{"formula": "Mo2 Ta3 W1", "sg": "Amm2, No. 38", "xc": "PET-OMAD-S (machine-learned potential)", "formation energy [eV per atom]": -0.08}
{"formula": "K2PtCl6-type rubidium hexachlorohafnate", "xc": "SevenNet-0 (machine-learned potential)", "formation energy [eV per atom]": -2.08}
{"formula": "Al3In5O12", "sg": "P1", "xc": "GGA-PBE", "formation energy [eV per atom]": -2.03}
{"formula": "S1 Se7 Si2 Sn2", "sg": "P1, No. 1", "xc": "PET-MAD-S 1.6 (machine-learned potential)", "formation energy [eV per atom]": -0.48}
{"formula": "Hf6 N7 Zr1", "sg": "C2/m, No. 12", "xc": "GGA-PBE", "formation energy [eV per atom]": -1.76}
{"formula": "hafnon (hafnium(IV) silicate)", "xc": "GGA-PBE", "remark": "doubtful: it includes the strain energy of another functional's geometry", "formation energy [eV per atom]": -3.09, "measured": "formation enthalpy -2050.6 kJ/mol (hafnon (zircon structure), 298 K, drop solution calorimetry)"}
{"formula": "Al2 B2 Ga1 N6 Sc1", "sg": "Cm, No. 8", "xc": "PET-OMAD-S+D3(BJ) (machine-learned potential)", "formation energy [eV per atom]": -1.14}
{"formula": "Ru1 Si2 Zr1", "sg": "Pmc2₁, No. 26", "xc": "GGA-PBE", "remark": "doubtful: it includes the strain energy of another functional's geometry", "formation energy [eV per atom]": -0.53}